Calculated properties

At the LDA level, vacancy-compensated Y-doped Pca2₁ HfO2, Y on 6.25% of cation sites and vacancies on 1.56% of O sites ((111) film, -3% biaxial strain, Hf30Y2O63 SQS cell, homogeneous polarization switching via Pbcm with O crossing the cation planes) (remark: the same calculation in r2SCAN+rVV10 missed its lab check; real films switch at far lower fields) shows an intrinsic coercive field from the maximum slope of the switching path, forward of 15.9 MV/cm and an intrinsic coercive field for backward switching, from the steepest slope of the energy path of 15.6 MV/cm.
At the G₀W₀@r2SCAN + r2SCAN relaxation energies level, interstitial Si in zinc-blende ZnS (space group F-43m) (remark: a lower state may be missing; the guest may have taken a host atom's site; the host's gap may be too narrow; not converged with the cell's size; not checked against measurements) shows a (+2/0) level relative to the valence band maximum of 2.11 eV.
According to r2SCAN, a Ga atom (bonded to 4 O; 3.94 Å from the defect) at an O vacancy with one H 3.5 Å away (charge -1; as H on metal; the missing O was bonded to 1 In and 2 Ga; the metals nearest to the vacant site are In at 1.5 Å, Ga at 1.7 Å, In at 2.6 Å, Ga at 2.9 Å and Ga at 3.2 Å) in amorphous indium gallium zinc oxide with an atomic ratio of In:Ga:Zn = 1:2:1 (remark: such values missed their lab check; a learned potential made the glass; metals trap two of the electrons, and in HSE06 such forms are almost never as stable as charge +1) has a gallium-71 quadrupolar coupling C_Q of 22.1 MHz and an electric field gradient asymmetry parameter of 0.12.
According to rev-vdW-DF2, the band of the C-C stretch of CH bonded to two C and Ru (mixed with the bend of CH bonded to two C and Ru; 3 modes per cell) at the reacting site after the step O-H* + Ru(EtCp)(dmpd) → O-Ru(EtCp)* + Hdmpd (dmpd = 2,4-dimethylpentadienyl) on hydroxylated m-HfO2(-111) with 2.3 terminal and 2.3 bridging OH groups per nm² (supercell cross-section 1.3 nm²) (remark: such values missed their lab check in r2SCAN+rVV10; the product may have lower forms) has an intensity-weighted centroid of the harmonic frequencies of 1362 1/cm.
At the PBEsol on HSE06 geometries level, an Ag atom occupying a Si lattice site in zincblende SiGe (an ordered alloy, charge -2, spin 1/2, about C1 symmetry, nucleus: Si with 4 Ge at 2.39 to 2.41 Å, 6.06 Å from the atom with the most spin) shows a Voronoi spin population of the atom of 0.026 electrons.
According to r2SCAN ΔSCF, B on N's site next to Si on B's site in h-BN (space group P63/mmc) (at the measured lattice, charge +1, atom: N with 2 B at 1.45 to 1.46 Å and 1 Si at 1.70 Å, 1.6 Å from the defect) (remark: such values missed their lab check) has an E_B(N 1s) − E_B(N 1s, perfect crystal) of 0.60 eV, a N 1s BE shift due to initial-state effects, relative to the perfect lattice of 0.86 eV and a screening contribution to the N 1s binding-energy shift with respect to the pristine crystal of -0.26 eV.
According to r2SCAN, amorphous NbN with one Nb atom replaced by B (mean across local environments, one per site) (remark: a learned potential made the glass) has a net Bader charge of B of 1.67 e, an atoms-in-molecules (AIM) volume of B of 4.2 Å³, a magnetic moment of B of 0 Bohr magnetons and a shortest interatomic distance from B of 1.47 Å.
According to LAK on r2SCAN geometries, an O atom (bonded to 1 In and 3 Zn; to 1 In and 2 Zn without the defect; 3.93 Å from the defect) at interstitial H (charge +1; as a hydroxyl; nearest metals Zn at 2.2 Å, Zn at 2.3 Å, Zn at 2.5 Å, Zn at 2.7 Å and Zn at 2.7 Å) in amorphous In-Zn oxide (In:Zn = 1:3) (remark: such values missed their lab check; a learned potential made the glass) has a nuclear quadrupole coupling constant C_Q of ¹⁷O of 3.52 MHz.
According to ωB97M-V/SMD//B3LYP-D4 with 12 explicit outer waters, the complexation reaction [Sb(C2H4NO2)(OH)2(H2O)] + C2H5NO2 ⇌ [Sb(C2H4NO2)2(OH)(H2O)] + H2O in aqueous medium (ligand, in any protonation state: glycinate) (remark: not checked against measurements, and ωB97M-V/SMD's mean absolute error on binding constants is 2.5 log units; a species may have a lower form) has a decimal logarithm of the equilibrium constant K at 25 °C of 1.9 and a standard Gibbs free energy change for the reaction at 25 °C of -11.1 kJ/mol.
At the r2SCAN+rVV10 + harmonic transition-state theory on rescaled r2SCAN geometries and vibrations level, C diffusing interstitially in HfB2 (hafnium diboride) (space group P6/mmm, #191) ([001] direction, where diffusivity is lowest) (remark: not checked against measurements; most of the impurity would be trapped at vacancies, so a measured diffusivity would be lower) shows a log10 of the diffusion coefficient in m²/s at 100 °C of -34.8, a log10 of the diffusion coefficient in m²/s at 400 °C of -21.9, a log10 of the diffusion coefficient in m²/s at 800 °C of -15.9, a diffusion E_a (local Arrhenius slope, 400 °C) of 2.15 eV and a log₁₀[D₀/(m² s⁻¹)] at 400 °C of -5.8.
According to r2SCAN on HSE06 geometries, B on C's site next to Sc on Si's site in 4H-SiC (space group P63mc) (4H polytype, charge -1, spin 1/2, on the hexagonal site of C and the quasi-cubic site of Si, about Cs symmetry, nucleus: Si with 4 C at 1.88 to 1.89 Å, 3.28 Å from the atom with the most spin) has a Voronoi spin population of the atom of 0.002 electrons.
At the PBEsol ΔSCF on r2SCAN+rVV10 geometries level, a C atom (bonded to 2 O and C, and to O of the surface) of intact adsorbed acetic acid on pristine α-Al2O3(1-102) (surface concentration Γ = 0.82 nm⁻²) (remark: not checked against measurements; at best metastable, as a reacted form is lower) shows a C 1s CLS vs. the C site with 2 O and one C as bonded neighbors in gas-phase AcOH of -0.37 eV.
According to LAK on r2SCAN geometries, an O atom (neighbours Zn at 1.89 Å (which has 3 O), Zn at 1.89 Å (4 O), Zn at 1.90 Å (4 O); 3.46 Å from the defect) at an O vacancy with one H 2.2 Å away (charge -1; as H on metal; the missing O was bonded to 4 Zn; the metals nearest to the vacant site are Zn at 1.6 Å, Zn at 1.6 Å, Zn at 1.9 Å, Zn at 2.3 Å and Zn at 3.4 Å) in amorphous In-Zn-O with In:Zn = 1:5 (remark: such values missed their lab check; a learned potential made the glass; it may ionize in a larger cell; metals trap two of the electrons, and in HSE06 such forms are almost never as stable as charge +1) has a nuclear quadrupole coupling constant C_Q of ¹⁷O of 3.93 MHz and an electric field gradient asymmetry parameter of 0.36.
According to optB86b-vdW on r2SCAN geometries, K migration by the vacancy mechanism in NiSi (space group Pnma) (on Si's site, paired with a vacancy of Si, axes b < a < c) (remark: the same calculation in r2SCAN missed its lab check; an upper bound) has an activation energy of diffusion at a fixed vacancy concentration of 0.26 eV.
According to r2SCAN+rVV10, a gain peak (mostly the antisymmetric deformation of CH3 bonded to N) in the infrared difference spectrum (after less before, reacting groups only, field normal to the surface, 20 cm-1 line width) of the step Hf-O-H* + SiH(NMe2)3 → Hf-O-SiH(NMe2)2* + HNMe2 (earlier: HfCl4 binds at O-H and loses Cl as HCl, then H2O replaces the grafted group's Cl with OH, releasing HCl (three times)) on α-cristobalite SiO2(101) with 4.9 single silanols per nm² (1.6 nm² cell) (remark: such values missed their lab check in r2SCAN+rVV10; the product may have lower forms) has a harmonic wavenumber of 1487 1/cm.
At the HSE06 on r2SCAN+rVV10 geometries level, Al,H-codoped polar orthorhombic HfO2 (Pca2₁) with Al on 6.25% of cation sites and H on 3.12% of anion sites (σ = 0, Hf30Al2O62H2 SQS (one configuration), lowest path found for P reversal of 32 f.u., no constraint on the path) (remark: not checked against measurements) shows an activation barrier for ferroelectric switching of 54.6 meV per formula unit.
At the DD-r2SCAN level, Ag on Al's site in wurtzite AlN (space group P63mc) (net spin 3 μB at charge +1 and 2 μB at charge 0) shows a (+1/0) level relative to the valence band maximum of 1.53 eV and a (+1/0) level's depth below the conduction band minimum of 5.12 eV.
According to r2SCAN, O diffusion along the Σ5(210)[001] symmetric tilt GB in bcc Nb (remark: this method missed its lab check) has a solute segregation energy from the preferred site in bulk niobium (negative for binding) of -0.33 eV.
At the rev-vdW-DF2 level, Al(CH3)2 on the CH3O-modified Al3Ta(110) slab (aluminum termination, initial CH3O surface density 8.6 per nm²) (cell cross-section 1.4 nm^2) (remark: the surface itself rearranges; the layer rearranges into a higher form than its reference, and a lower one may exist; an adsorbed state may be short-lived; the layer has a lower arrangement that the search missed) shows a longest Al-C bond length in the adsorbate of 2.00 Å and a longest C-H bond length in the adsorbate of 1.11 Å.
According to CCSD(T)//ωB97X-D3(BJ), the gas-phase reaction InCp + HCl = InCl + CpH (remark: the same calculation in ωB97M-V missed its lab check on activation energies; its basis overbinds saddles with such heavy atoms, so the barrier is probably too low) has an enthalpic barrier at 298 K from infinitely separated reactants along the singlet reaction path of 47.1 kJ/mol.
At the HSE06 on r2SCAN+rVV10 geometries level, 2H-MoSe2 (P63/mmc) doped on the Se site to I/(I + Se) = 6.25% (2.0×10²¹ cm⁻³) (non-SOC calculation, bulk layered phase, ordered array of charge-neutral dopants, undoped lattice constants from r2SCAN+rVV10) (remark: not checked against measurements; its carriers are neither clearly free nor bound) shows a valence-band shift ΔE_v relative to the undoped crystal, aligned at the host cores of -0.026 eV, a VBM spectral weight of 94 % and an I contribution to the valence band maximum of 0.4 %.
According to r2SCAN+rVV10, a surface Zr atom (bonded to 6 O, and to O of the adsorbate; 1.5 Å below the adsorbate-free surface's top heavy atom) beside intact adsorbed tBuCOOH on OH-terminated m-ZrO2(-111) (4.5 bridging OH nm⁻²) (surface concentration Γ = 0.75 nm⁻²) (remark: at best metastable, as a reacted form is lower) has a Zr-O bond length (min) of 2.06 Å, a maximum Zr–O bond length of 2.33 Å and a length of the Zr-O bond to the adsorbed species of 2.27 Å.
At the r2SCAN level, an O atom (bonded to 4 In; 2.73 Å from the defect) at an O vacancy holding one H (charge -1; as H on metal; the missing O was bonded to 3 In and 1 Zn; nearest metals In at 1.6 Å, In at 2.0 Å, Zn at 2.1 Å, In at 2.7 Å and In at 3.4 Å) in amorphous In-Ga-Zn oxide (In:Ga:Zn = 5:1:3) (remark: such values missed their lab check; a learned potential made the glass; it may ionize in a larger cell; metals trap two of the electrons, and in HSE06 such forms are almost never as stable as charge +1) shows a nuclear quadrupole coupling constant C_Q of ¹⁷O of 1.39 MHz and an electric field gradient asymmetry parameter of 0.60.
At the r2SCAN + T-matrix and Boltzmann transport level, a Pb atom occupying a Zn lattice site in ZnInGaO4 (indium gallium zinc oxide) (space group R3m, #160) (ordered model, q = +2, n_def = 1×10²⁰ cm⁻³, without phonon-carrier scattering) (remark: this method missed its lab check on dopants that give free carriers; the defect's scattering is probably a little low; the real, disordered material conducts heat much less well) shows an in-plane (⊥ c) lattice thermal conductivity at 300 K of 18.2 W/m·K and a lattice thermal conductivity along the c axis at 300 K of 12.8 W/m·K.